First-principles data

1. clean Cu(111) versus clean amorphous Al₂O₃, initial uptake of tetrakis(tert-butoxo)hafnium with no inhibitor, partial pressure of the precursor: 10 Pa: transition-state theory on optB88-vdW//r²SCAN+rVV10 (no better than guessing on published processes) (remark: r2SCAN+rVV10 missed its lab check on sticking probabilities; first steps on ideal surfaces, not a film's selectivity; one patch of a glass that a learned potential made; the limits are for a further step that takes 1 s or no time; this approach missed its lab check on selectivity; uptake on bare Al2O3 may be too high) lower limit of log10 of the uptake rate on Cu(111) over that on bare Al2O3 (250 °C) -4.0, lower limit of log10 of the uptake rate on Cu(111) over that on bare Al2O3 (350 °C) -6.5, upper limit of log10 of the uptake rate on Cu(111) over that on bare Al2O3 (250 °C) -1.0, upper limit of log10 of the uptake rate on Cu(111) over that on bare Al2O3 (350 °C) -2.1